When K4SbVO6 in P3 is calculated with LDA (remark: doubtful), the hole mass (harmonic mean over directions) is 8.422 m_e. We ran PBE+D3(BJ) on hexagonal ordered Ge0.5Si0.5C in P-6m2, no. 187 (+1% strain along the [0001] axis, no transverse cell relaxation) and found that its hole mass (harmonic mean over directions) is 0.526 m_e. When chalcopyrite NaPN2 in I-42d (-2.4% biaxial strain in the (001) plane) is calculated with GLLB-SC, the hole mass (harmonic mean over directions) is 1.482 m_e. When Tl9Sb2AsS9 in P3m1 (+1% biaxial strain in the (11-20) plane) is calculated with PBE (remark: doubtful), the hole mass (harmonic mean over directions) is 1.355 m_e. We ran PBE+D3 on trigonal PbCd2Te3 in P3m1, no. 156 and found that its hole mass (harmonic mean over directions) is 0.550 m_e. When monoclinic ordered YSc0.5In0.5N2 in P2/m, no. 10 ((001)-plane biaxial strain: -0.8%) is calculated with LDA, the hole mass (harmonic mean over directions) is 0.406 m_e, the energy relative to the unstrained cell is 2.124 meV/atom and the mean in-plane stress, positive in tension is -3.367 GPa. When tetragonal yttrium orthoaluminate in I4/mcm, no. 140 is calculated with PBEsol+D3(BJ)-ATM (remark: doubtful), the hole mass (harmonic mean over directions) is 0.969 m_e. We ran PBEsol on tetragonal indium vanadate in I4_1/a, no. 88 (-0.75% uniaxial strain parallel to [110]) (remark: doubtful) and found that its hole mass (harmonic mean over directions) is 1.877 m_e. We ran r2SCAN on monoclinic YGaAl2N4 in Pm, no. 6 (in the unit cell of InGaAl2N4) and found that its hole mass (harmonic mean over directions) is 2.431 m_e. We ran GLLB-SC on hexagonal ordered GaTe0.5Se0.5 in P-6m2, no. 187 and found that its hole mass (harmonic mean over directions) is 0.136 m_e. When cubic CsRbTiCl6 in F-43m, no. 216 is calculated with LDA (remark: doubtful), the hole mass (harmonic mean over directions) is 1.358 m_e. We ran PBE on half-Heusler HfPdSn in F-43m, no. 216 and found that its hole mass (harmonic mean over directions) is 0.506 m_e. When Pb3HfTiO7 in I4mm is calculated with r2SCAN, the hole mass (harmonic mean over directions) is 0.677 m_e. We ran r2SCAN on tetragonal ordered Sn0.5Si0.5O2 in P-42_1m, no. 113 and found that its hole mass (harmonic mean over directions) is 1.544 m_e, its shear modulus (Hill average) is 142.3 GPa, its Young's modulus (Hill average) is 358.0 GPa, its elastic constant C11 is 328.5 GPa and its elastic constant C12 is 179.0 GPa. When trigonal ordered K0.5Li0.5CuTe in P-3m1, no. 164 is calculated with PBEsol, the hole mass (harmonic mean over directions) is 0.246 m_e. We ran PBEsol on Sr3HfTi2O9 in P4/mmm (-2.4% uniaxial strain along [001]) (remark: doubtful) and found that its hole mass (harmonic mean over directions) is 1.205 m_e.